First-principles data

CsBSe3 in P21/c, -3% uniaxial strain along [010] by DFT (PBEsol) → calculated lowest direct bandgap 1.688 eV
tetragonal SrZrO3 by DFT (PBE) → calculated lowest direct bandgap 3.817 eV
monoclinic WMo3S2Se6 in Cm, no. 8, (100) plane strained biaxially by -3% by r²SCAN+D3(BJ) → calculated lowest direct bandgap 1.291 eV
orthorhombic YScAlN3 in Imm2, no. 44 by DFT (PBEsol) → calculated lowest direct bandgap 0.964 eV